DFT results

Task: estimate the PBE+D3(BJ) result for HfSn3S5Se3 (space group Pm, monoclinic).
Answer: density 5.456 g/cm³, mean distance to the nearest neighbour 2.602 Å, lattice constant a 6.474 Å, lattice constant b 3.701 Å, lattice constant c 11.84 Å and β of the conventional cell 91.22 °

Q: What does PBE give for AgCuIn (space group P3m1, trigonal)?
A: The density is 8.968 g/cm³, the mean distance to the nearest neighbour is 2.754 Å, the lattice constant a is 4.562 Å, the lattice constant c is 2.941 Å and the mean distance from the Ag site to its 11 nearest neighbours is 2.956 Å.

Experimentally, GaP (zinc blende, F-43m) has a density of 4.138 g/cm³.
Q: What does PBEsol give for GaP (space group P-6m2, hexagonal)?
A: The density is 4.904 g/cm³, the mean distance to the nearest neighbour is 2.577 Å, the lattice constant a is 3.555 Å, the lattice constant c is 3.116 Å and the shortest distance from Ga to another atom is 2.577 Å.

In the lab, SiC (phase not stated) shows a density of 3.17 g/cm³ (298 K, synthetic).
Q: What does PBEsol give for SiC (space group R-3m, rhombohedral)?
A: The density is 3.047 g/cm³, the mean distance to the nearest neighbour is 1.751 Å, the lattice constant a is 3.080 Å, the lattice constant c is 15.96 Å and the mean distance from the C site to its 4 nearest neighbours is 1.826 Å.

Experimentally, YScO3 (Pnma) has a density of 4.931 g/cm³ (perovskite, from unit-cell volume).
Task: estimate the PBE result for perovskite YScO3.
Answer: density 4.825 g/cm³, mean distance to the nearest neighbour 2.132 Å, lattice constant a 5.741 Å, lattice constant b 7.994 Å, lattice constant c 5.454 Å and shortest distance from Sc to another atom 2.093 Å

Q: What does PBE give for ZrTaC2 (space group Pmmm, orthorhombic)?
A: The density is 9.621 g/cm³, the mean distance to the nearest neighbour is 2.263 Å, the lattice constant a is 3.091 Å, the lattice constant b is 3.304 Å, the lattice constant c is 5.004 Å and the mean distance from the C site to its 4 nearest neighbours is 2.263 Å.

Q: What does PBEsol give for Na6NAs (space group P-6m2, hexagonal)?
A: The density is 2.260 g/cm³, the mean distance to the nearest neighbour is 2.655 Å, the lattice constant a is 4.799 Å, the lattice constant c is 8.357 Å and the mean distance from the Na site to its first shell of neighbours is 2.950 Å.

Task: estimate the PBE result for Pb3Al (space group P-6m2).
Answer: density 9.363 g/cm³, mean distance to the nearest neighbour 3.224 Å, lattice constant a 3.538 Å and mean distance from the Pb site to its 12 nearest neighbours 3.484 Å